Simulation summary

r2SCAN run on wurtzite CdSe in No. 186, +0.75% uniaxial strain along [11-20] finished: mean transverse strain = -0.275 %
r2SCAN run on Cd2Be2S3Se in R3m, -0.5% uniaxial strain along [1-100] finished: mean transverse strain = 0.143 %
r2SCAN run on Hg2SeTe in No. 156, +0.75% uniaxial strain along [1-100] finished: mean transverse strain = -0.286 %
r2SCAN run on RhAl3S6 in R-3, -0.8% uniaxial strain along [0001] finished: mean transverse strain = 0.177 %
r2SCAN run on GaCdPdBa in No. 160, -2% uniaxial strain along [0001] finished: mean transverse strain = 0.513 %
r2SCAN run on BaSi2 in No. 191, -0.5% uniaxial strain along [11-20] finished: mean transverse strain = 0.214 %
r2SCAN run on HgBeS2 in No. 115, -1.5% uniaxial strain along [001] finished: mean transverse strain = 0.615 %
r2SCAN run on Al5GaN6 in No. 156, -1% uniaxial strain along [0001] finished: mean transverse strain = 0.158 %
r2SCAN run on alpha-rhombohedral B, -1.5% uniaxial strain along [11-20] finished: mean transverse strain = 0.208 %
r2SCAN run on CuAg2Mo2 in No. 107, +2.4% uniaxial strain along [001] finished: mean transverse strain = -0.768 %
r2SCAN run on SnIn2CdO6 in No. 146, -1.5% uniaxial strain along [1-100] finished: mean transverse strain = 0.557 %
r2SCAN run on wurtzite BAs, -3% uniaxial strain along [0001] finished: mean transverse strain = 0.197 %
r²SCAN+D3(BJ) run on Bi2Te3-type In2Te3, +2.4% uniaxial strain along [0001] finished: mean transverse strain = -0.375 %
r2SCAN run on wurtzite ZnS in No. 186, +2.25% uniaxial strain along [1-100] finished: mean transverse strain = -0.627 %
r2SCAN run on Zn2Sr3Ba in No. 99, +1% uniaxial strain along [001] finished: mean transverse strain = -0.163 %
r2SCAN run on wurtzite AlAs in No. 186, -3.6% uniaxial strain along [0001] finished: mean transverse strain = 0.717 %